The (Hf_Zr–Hf_Zr) defect complex in m-ZrO2 (charge 0, atom: Hf with 7 O at 2.04 to 2.25 Å, part of the defect) was studied in HSE06 ΔSCF on r2SCAN geometries (remark: such values missed their lab check, which had only other elements; the frozen core may make Hf's shifts 10 to 20% too large), where its Hf 4f BE shift referenced to the hafnium-on-zirconium defect with charge 0 equals 0.00 eV.

Within PBEsol ΔSCF on HSE06 geometries, a Hf atom (bonded to 6 O at 2.00 to 2.20 Å; 2.5 Å from the defect's centre; 4.9 Å into the amorphous HfO2 from the interface) at an O vacancy (charge +2; 3.3 Å into the amorphous HfO2 from the interface) in a stack of amorphous HfO2 on amorphous InGaZnO4 (remark: atoms' shifts narrowly missed their lab check; one small model of the interface; the frozen core made Hf's shifts 21% too large in test molecules) is found to have a Hf 4f core-level shift with respect to the mean binding energy in the interior of a-HfO2 without the defect of 0.30 eV, a Hf 4f initial-state shift with respect to the average binding energy in the interior of the amorphous HfO2 without the defect of 0.28 eV and a core-hole relaxation contribution to the Hf 4f chemical shift vs. the defect-free a-HfO2 interior average of 0.02 eV.

A Hf atom (bonded to 6 O at 2.05 to 2.43 Å and 1 N at 2.09 Å; bonded to the added N; 2.8 Å into the orthorhombic Hf0.5Zr0.5O2 from the electrode's outer plane that the polarization points towards) at N on O's site (1.5 Å outside the electrode's outer plane that the polarization points towards) in a stack of TiN(111)/o-Hf0.5Zr0.5O2/TiN(111) capacitor with 5.6 excess O atoms/nm² was studied in LAK ΔSCF on r2SCAN geometries (remark: atoms' shifts narrowly missed their lab check; one small model of the interface; the oxide has a head-to-head domain wall; without the defect, a final state screened by an electron from the metal, up to 1 eV under the poorly screened one; a final state screened by an electron from the metal, up to 1 eV under the poorly screened one; the frozen core made Hf's shifts 21% too large in test molecules), where its Hf 4f CLS vs. the same atom with the defect absent equals -0.44 eV.

Within HSE06 ΔSCF, a Hf atom (bonded to 5 O at 1.89 to 2.17 Å; 2.9 Å from the defect's centre; 2.8 Å into the amorphous Hf0.5Zr0.5O2 from the SiO2/Hf0.5Zr0.5O2 interface nearest the channel's lower face) at interstitial H (charge +1; 4.9 Å into the amorphous Hf0.5Zr0.5O2 from the SiO2/Hf0.5Zr0.5O2 interface nearest the channel's upper face) in a stack of film of Hf0.5Zr0.5O2 on SiO2-covered Si(001) (remark: atoms' shifts narrowly missed their lab check; one small model of the interface; without the defect, a final state kept from drawing electrons into an empty level; a final state kept from drawing electrons into an empty level; the frozen core made Hf's shifts 21% too large in test molecules) is found to have a Hf 4f CLS vs. the same atom with the defect absent of 0.16 eV.

Within PBEsol ΔSCF on r2SCAN geometries, the (F_O–S_O) defect complex in baddeleyite-type HfO2 (charge -1, on the O site with 3 Hf at 2.04 to 2.14 Å, atom: Hf with 5 O at 2.12 to 2.21 Å, 1 F at 2.36 Å and 1 S at 2.36 Å, 2.2 Å from the defect) (remark: such values missed their lab check, which had only other elements; the frozen core may make Hf's shifts 10 to 20% too large; less sure, as charge may have moved towards the hole) is found to have a Hf 4f binding energy shift with respect to the pristine bulk of -1.37 eV.

A Hf atom (bonded to 5 O at 2.02 to 2.18 Å; 2.1 Å from the defect's centre; 2.5 Å into the amorphous HfO2 from the interface) at an O vacancy (charge 0; 2.7 Å into the amorphous HfO2 from the interface) in a stack of HfO2-on-silicon system with (001) substrate orientation was studied in PBEsol ΔSCF on HSE06 geometries (remark: atoms' shifts narrowly missed their lab check; one small model of the interface; the frozen core made Hf's shifts 21% too large in test molecules), where its Hf 4f core-level shift with respect to the mean binding energy in the interior of a-HfO2 without the defect equals -0.55 eV, its Hf 4f initial-state shift with respect to the average binding energy in the interior of the amorphous HfO2 without the defect equals -0.09 eV and its core-hole relaxation contribution to the Hf 4f chemical shift vs. the defect-free a-HfO2 interior average equals -0.46 eV.

A Hf atom (bonded to 6 O at 2.00 to 2.18 Å; 2.3 Å from the defect's centre; 1.1 Å into the monoclinic HfO2 from the interface) at an O vacancy (charge +2; 0.6 Å into the amorphous SiO2 from the interface) in a stack of m-HfO2(001)/a-SiO2 heterostructure was studied in r2SCAN ΔSCF on HSE06 geometries (remark: atoms' shifts narrowly missed their lab check; one small model of the interface; atoms move off their sites; the frozen core made Hf's shifts 21% too large in test molecules), where its shift in the hafnium 4f binding energy from its average in the interior of the monoclinic HfO2 in the structure without the defect equals 1.09 eV.

A Hf atom (bonded to 5 O at 1.91 to 2.18 Å and 1 Cl at 2.74 Å; bonded to the added Cl; 2.3 Å into the amorphous HfO2 from the interface) at an O dangling bond (backed by two Hf) with Cl in place of the O (charge 0; 1.0 Å into the amorphous HfO2 from the interface) in a stack of a-HfO2 on monolayer WS2 was studied in PBEsol ΔSCF on HSE06+D3(BJ) geometries (remark: atoms' shifts narrowly missed their lab check; one small model of the interface; the frozen core made Hf's shifts 21% too large in test molecules), where its Hf 4f core-level shift with respect to the mean binding energy in the interior of a-HfO2 without the defect equals -0.17 eV, its Hf 4f initial-state shift with respect to the average binding energy in the interior of the amorphous HfO2 without the defect equals -0.21 eV and its core-hole relaxation contribution to the Hf 4f chemical shift vs. the defect-free a-HfO2 interior average equals 0.04 eV.

Within HSE06 ΔSCF on r2SCAN geometries, the (Hf_Y–Si_Y) defect complex in cubic Y2O3 (charge 0, on the Y site with 6 O at 2.25 to 2.33 Å, atom: Hf with 6 O at 2.03 to 2.23 Å, part of the defect) (remark: such values missed their lab check, which had only other elements; the frozen core may make Hf's shifts 10 to 20% too large) is found to have a Hf 4f BE shift referenced to the hafnium-on-yttrium defect with charge +1 of -0.63 eV.

Within PBEsol ΔSCF on HSE06 geometries, a Hf atom (bonded to 5 O at 1.96 to 2.18 Å; 0.7 Å into the amorphous SiO2 from the SiO2/HfO2 interface nearest the channel's upper face) in a stack of HfO2/SiO2 on Si(001) (remark: atoms' shifts narrowly missed their lab check; one small model of the interface; a final state kept from drawing electrons into an empty level; the frozen core made Hf's shifts 21% too large in test molecules; includes this model's interface dipole) is found to have a Hf 4f core-level shift with respect to the mean binding energy in the a-HfO2 interior of 0.65 eV, an initial-state component of the hafnium 4f chemical shift from the mean peak position inside the amorphous HfO2 of 0.38 eV and a final-state screening component of the Hf 4f XPS shift from the mean line in the bulk-like region of the amorphous HfO2 of 0.27 eV.

The (Sc_Hf–V_O) defect complex in HfZrO4 (Pc) (polar orthorhombic phase, Hf and Zr in alternate (001) planes, charge -1, on the O site with 2 Hf at 2.13 to 2.25 Å and 2 Zr at 2.13 to 2.26 Å, atom: Hf with 6 O at 2.05 to 2.19 Å, 2.1 Å from the defect) was studied in PBEsol ΔSCF on r2SCAN geometries (remark: such values missed their lab check, which had only other elements; the frozen core may make Hf's shifts 10 to 20% too large), where its Hf 4f binding energy shift with respect to the pristine bulk equals -0.85 eV.

A Hf atom (bonded to 6 O at 1.96 to 2.41 Å; 2.1 Å from the defect's centre; 5.2 Å into the amorphous HfO2 from the other interface) at an O vacancy (charge 0; 5.5 Å into the amorphous HfO2 from the interface) in a stack of a-HfO2 on a-In3GaZn2O8 was studied in HSE06 ΔSCF (remark: atoms' shifts narrowly missed their lab check; one small model of the interface; the frozen core made Hf's shifts 21% too large in test molecules), where its Hf 4f CLS vs. the same atom with the defect absent equals -0.63 eV.

The (Hf_Al–V_La) defect complex in rhombohedral LaAlO3 (charge -2, atom: Hf with 6 O at 1.97 to 2.07 Å, part of the defect) was studied in PBEsol ΔSCF on r2SCAN geometries (remark: such values missed their lab check, which had only other elements; the frozen core may make Hf's shifts 10 to 20% too large), where its Hf 4f BE shift referenced to the hafnium-on-aluminum defect with charge +1 equals -0.33 eV.

Within r2SCAN ΔSCF on HSE06 geometries, a Hf atom (bonded to 6 O at 2.02 to 2.16 Å; 2.4 Å from the defect's centre; 3.9 Å into the orthorhombic Hf0.5Zr0.5O2 from the interface) at an O vacancy (charge +2; 4.5 Å into the orthorhombic Hf0.5Zr0.5O2 from the interface) in a stack of Hf0.5Zr0.5O2 (orthorhombic, (100) orientation) on SiO2 (amorphous) (remark: atoms' shifts narrowly missed their lab check; one small model of the interface; the alloy is an ordered stand-in; includes a wider rearrangement of the stack; the frozen core made Hf's shifts 21% too large in test molecules) is found to have a ΔBE Hf 4f vs. the mean reference line in pristine orthorhombic Hf0.5Zr0.5O2 of 0.29 eV.

A Hf atom (bonded to 5 O at 2.03 to 2.37 Å and 1 N at 2.12 Å; bonded to the added N; 0.5 Å into the amorphous HfO2 from the interface) at an O vacancy with added N (charge -1; at the interface) in a stack of a-HfO2 on a-In2O3 was studied in r2SCAN ΔSCF on HSE06 geometries (remark: atoms' shifts narrowly missed their lab check; one small model of the interface; the frozen core made Hf's shifts 21% too large in test molecules), where its Hf 4f core-level shift with respect to the mean binding energy in the interior of a-HfO2 without the defect equals -0.74 eV.

A Hf atom (bonded to 5 O at 1.96 to 2.16 Å; 2.2 Å from the defect's centre; 2.1 Å into the amorphous HfO2 from the interface) at an O vacancy (charge +2; 4.2 Å into the amorphous HfO2 from the interface) in a stack of amorphous HfO2 on monolayer WSe2 was studied in HSE06 ΔSCF on HSE06+D3(BJ) geometries (remark: atoms' shifts narrowly missed their lab check; one small model of the interface; atoms move off their sites; the frozen core made Hf's shifts 21% too large in test molecules), where its Hf 4f core-level shift with respect to the mean binding energy in the interior of a-HfO2 without the defect equals 0.34 eV.